the Li<sub>2</sub>CuZn<sub>2</sub> (01-15) surface [R-3m] was studied in r2SCAN, where its γ<sub>surf</sub> equals 1.01 J/m^2.